chlorine-covered silicon (001)-2×1 surface containing rebonded SB steps, reaction Ge2H6(g) + Cl* → GeH3* + GeH3Cl(g) (exchange with a surface group; the two bonds swap partners) at a surface Si atom that is rebonded to a step, 4.73 nm² surface cell by rev-vdW-DF2//r²SCAN+rVV10 (remark: not checked against measurements) => adsorption energy before reaction (negative if bound) -0.30 eV, E(separated products, best site found) − E(separated reactants) 0.09 eV